Computed values

According to DFT-LDA, MgYRh2Ga2 in P-3m1 has a DOS within ~0.2 eV of EF of 0.326 states/eV per atom.
According to GGA-PBEsol, CdGeO3 in #167 has a directionally averaged hole effective mass (harmonic mean) of 1.909 mₑ.
According to MACE-MPA-0 (machine-learned potential), CuAg in #11 (remark: doubtful) has a bulk modulus of 103 GPa.
At the DFT-LDA level, CsSrCO3F in #187 (-3% biaxial strain in the (11-20) plane, other dimensions held) shows a calculated Eg (direct) of 4.374 eV.
At the DD-RSH-CAM level, CBr2Se4 in #33 shows a calculated Eg (direct) of 2.688 eV.
At the r2SCAN meta-GGA level, PtCuAl2 in Imm2 shows a formation enthalpy of -0.5 eV atom⁻¹.
At the LDA+SOC level, UPd2Ga3 in #191 (remark: not the ground state) shows a magnetization M of 0.2 μB per atom.
According to MGGAC, NbMoCr3C2 in #8 (remark: doubtful: the average over energy may be far from the value at the Fermi level itself, and can even change the other way) has a DOS within ~0.2 eV of EF of 0.576 states/eV per atom.
According to mBJ, CaO2 in Pna21 has a calculated energy gap of 6.0 eV.
According to GGA-PBEsol, ZrMnPt2 in #119 (spins parallel) has a magnetization M of 0.9 μB per atom.
At the HSE06 hybrid DFT level, TlZnI3 in #12 shows a calculated Eg (direct) of 3.753 eV and a median optical transition energy E_med of 6.268 eV.
According to WC, HfZn3Ga3 in #166 (-1.5% biaxial strain in the (0001) plane) has a DOS within ~0.2 eV of EF of 0.258 states/eV per atom.